DFT results

amorphous SiO$_{2}$ with an OH coverage of 4.1 nm⁻², etch step (*O)3Si(OH) + HF(g) + NH3(g) → (*O)2SiF(OH) + *OH + NH3(g) (HF breaking the Si-O back bond, with NH3 as the proton's relay), at a site where one Si atom starts bonded to O at 1.60, O at 1.63, O at 1.64, O at 1.64 Å, 1.45 nm² cell by HSE06-D3(BJ)//r2SCAN+rVV10 (remark: not checked against measurements; one patch of a glass that a learned potential made; one site of one small amorphous model; the surface is metastable, as it has a lower form) -> co-adsorption energy of both molecules before reaction (negative if bound) -1.76 eV, reaction energy (from the separated reactants to the separated products) -0.74 eV, reaction energy (from the separated reactants to the separated products, at the best site found) -1.56 eV, reaction energy (from the separated reactants to the adsorbed products, before desorption) -1.45 eV
amorphous Si2N2O with 1.7 NH2, 3.4 OH and 3.4 NH per nm², etch step (*NH)(*O)SiF2 + HF(g) + H2O(g) → (*O)SiF3···*NH2 + H2O(g) (HF adding across the Si-N back bond, with H2O as the proton's relay; once the site has reacted with 1 HF), at the Si that starts bonded to F at 1.58, F at 1.60, O at 1.62 and N at 1.68 Å, 1.18 nm² cell by rev-vdW-DF2//r2SCAN+rVV10 (remark: not checked against measurements; one patch of a glass that a learned potential made; one site of one small amorphous model; the surface is metastable, as it has a lower form) -> co-adsorption energy of both molecules before reaction (negative if bound) -1.23 eV